Computed values

* HfTa2VC3 [R3m], neutral C vacancy (next to 6 Ta), 28-atom cell, from the pure elements: HSE06 hybrid DFT (remark: doubtful: it includes the strain energy of another functional's geometry) E_f 0.3 eV
* tetragonal Cs2RuO2Cl4(100) slab [#139], 7.2 Å thick: r2SCAN meta-GGA surface energy σ 0.1 J/m2
* famatinite-type Cu3SbSe4, Hf atom occupying a Sb lattice site (HfSb), on 1 of 4 sublattice sites: r2SCAN meta-GGA ΔE_sub -3.0 eV
* monoclinic HfSn2PtSe8 [#8], sheet, 2 layers thick: r2SCAN+rVV10 ionization potential (IP) 6.0 eV